Calculated properties

| Formula | Space group | Theory | Result | lab value |
|---|---|---|---|---|
| Sn2TlSe2Cl | Pmn21, #31 | optB86b-vdW | V/N 28.5 Å³/atom | - |
| Tl4SiO4 | I41/a, #88 | r2SCAN | V/N 22.9 Å³/atom | - |
| Na2SiO3 | Cmc21, #36 | r2SCAN, of the electrons alone, at long wavelengths | Δn 0.014; refractive index (RI) 1.528 | refractive index = 1.52 (orthorhombic, single listed value) |
| TlCaCl3 | Pnma | r2SCAN+rVV10 | lowest zone-centre optical mode frequency 29 1/cm; highest zone-centre phonon wavenumber with the longitudinal-optical (LO) correction 309 1/cm; inverse effective dielectric constant (1/ε∞ − 1/ε_0) 0.225 | - |
| CaRhH2 | P4/mmm | linear response in PBEsol | dimensionless e-ph coupling constant 0.14 | - |
| HgTeO3 | Pnma | r2SCAN | density ρ 7.76 g/cc; energy above the lowest-energy combination of other phases 30 meV/atom; cohesive energy (E_coh) 3.06 eV atom⁻¹ | HgTeO3 (phase not stated): density = 7.66 g/cm³ |
| InLuPbS4 | Pnma, #62 | r2SCAN | ion-clamped dielectric constant 8.16; lowest zone-centre optical mode frequency 21 1/cm; highest zone-centre phonon wavenumber with the longitudinal-optical (LO) correction 332 1/cm; mean wavenumber of the polar vibrational modes 34 1/cm | - |
| Pd2CaSrH4 | P4/mmm, #123 | r2SCAN | lowest principal value of ρe-ph at 300 K from the r2SCAN functional 9.08 uOhm cm; resistivity ratio of the least conductive to the most conductive direction at the r2SCAN level 1.76; r2SCAN electron-phonon resistivity at 77 K in the Ziman approximation 0.84 uOhm cm; temperature coefficient of the phonon-limited resistivity at 300 K 0.60 % per K; r2SCAN Drude scattering time τ at 300 K 13.6 fs; intraband plasma energy at the r2SCAN level 5.82 eV | - |